DFT results

* GaN, (Cd_Ga + Fe_Ga) complex, charge -1, spin 5/2, about Cs symmetry, nucleus: Ga with 4 N at 1.94 to 1.95 Å, 3.17 Å from the atom with the most spin, mean of 2 alike, the higher in isotropic coupling's size of 2 such: DD-PBE0 on HSE06 geometries (remark: the isotropic part lacks core polarization) ⁶⁹Ga isotropic hyperfine coupling 7.04 MHz, dipolar hyperfine coupling T(⁶⁹Ga) (A∥ = A_iso + 2T) 0.92 MHz
* beta-Ga₂O₃, (Li_Ga + V_O) complex, charge +1, spin 1/2, on the Ga site with 4 O at a mean 1.84 Å and the O site with 3 Ga at a mean 1.91 Å, about C1 symmetry, nucleus: Ga with 4 O at 1.83 to 1.86 Å, 3.34 Å from the atom with the most spin: r2SCAN on HSE06 geometries (remark: the isotropic part lacks core polarization; in a test radical the isotropic part was over 25% off the all-electron value) ⁶⁹Ga isotropic hyperfine coupling -23.0 MHz, dipolar hyperfine coupling T(⁶⁹Ga) (A∥ = A_iso + 2T) 0.61 MHz
* GaAs, (Ga_As + S_As) complex, charge 0, spin 1/2, about C1 symmetry, nucleus: Ga with 1 Ga at 2.38 Å, 2 As at 2.47 to 2.49 Å and 1 S at 2.52 Å, 2.38 Å from the atom with the most spin: PBEsol on HSE06 geometries (remark: sensitive to the k-mesh; the isotropic part lacks core polarization) ⁶⁹Ga isotropic hyperfine coupling -31.5 MHz, dipolar hyperfine coupling T(⁶⁹Ga) (A∥ = A_iso + 2T) 4.77 MHz
* zinc-blende GaP in F-43m, Pt on Ga's site, charge +1, spin 1, about Cs symmetry, nucleus: Ga with 4 P at 2.35 to 2.38 Å, 3.86 Å from the atom with the most spin, mean of 2 alike: DD-PBE0 on HSE06 geometries (remark: the ground state is unsure; rough, as it's sensitive to the k-mesh; the isotropic part lacks core polarization) ⁶⁹Ga isotropic hyperfine coupling 31.0 MHz, dipolar hyperfine coupling T(⁶⁹Ga) (A∥ = A_iso + 2T) 3.65 MHz
* ZnGaInO₄ in P2/m, no. 10, (W_In + V_Zn) complex, Ga and Zn ordered in rows, charge 0, spin 1/2, on the In site with 6 O at a mean 2.19 Å, about C1 symmetry, nucleus: Ga with 5 O at 1.86 to 2.04 Å, 3.15 Å from the atom with the most spin: DD-PBE0 on HSE06 geometries (remark: sensitive to the k-mesh; the isotropic part lacks core polarization) ⁶⁹Ga isotropic hyperfine coupling 165 MHz, dipolar hyperfine coupling T(⁶⁹Ga) (A∥ = A_iso + 2T) 2.61 MHz